MoN (P63/mmc) by vdW-DF-cx (remark: doubtful: it includes the strain energy of another functional's geometry) -> energy relative to the P63mc structure 10.10 meV/atom
SiC (P3m1) by r2SCAN+D3(BJ) (remark: doubtful: it includes the strain energy of another functional's geometry) -> energy relative to the P63mc structure 0.97 meV/atom
SnS$_{2}$ (Fd-3m) by DFT (LDA) (remark: doubtful: it includes the strain energy of another functional's geometry) -> energy relative to the P63mc structure 5.74 meV/atom
zinc blende ZnS (F-43m) by DFT (LDA) (remark: doubtful: it includes the strain energy of another functional's geometry) -> energy relative to the P63mc structure -0.52 meV/atom